First-principles data

With DFT-r2SCAN, we obtain for TaWNi6 (space group Pmm2) a plasma energy of 3.28 eV, a root mean square (RMS) electron velocity on the Fermi surface of 2.96 ×10⁵ m/s, a ρ0λ product of 14.7 ×10⁻¹⁶ Ω m², a minimum plasma frequency of 2.41 eV, a maximum plasma frequency of 4.24 eV and a best-axis ρλ of 9.15 ×10⁻¹⁶ Ω m².

Calculations on CsTiGeI₆ (space group #5) with r2SCAN+U+rVV10 yield a formation energy from the elements of -0.88 eV/atom.

With DFT-r2SCAN, we obtain for RbTl(BF₄)₂ (space group #166) a hole eff. mass (ab plane) of 3.6 m₀.

With DFT-r2SCAN, we obtain for Mn₄FeCo₃ (space group #71) a bulk modulus B0 of 150 GPa.